DFT results

LDA run on monoclinic TiZrHf4N4O6 (Cm) (remark: doubtful: it includes the strain energy of another functional's geometry) finished: formation enthalpy = -3.14 eV/atom
LDA run on tetragonal ruthenium monosulfide (P4/nmm), ultrathin sheet, 1L (remark: doubtful: it includes the strain energy of another functional's geometry) finished: formation enthalpy = -0.40 eV/atom
rev-vdW-DF2 run on monoclinic GeSbSe (C2/m) finished: formation enthalpy = -0.06 eV/atom
r²SCAN run on monoclinic MoZrPdSe6 (Cm) (remark: doubtful: it includes the strain energy of another functional's geometry) finished: formation enthalpy = -0.75 eV/atom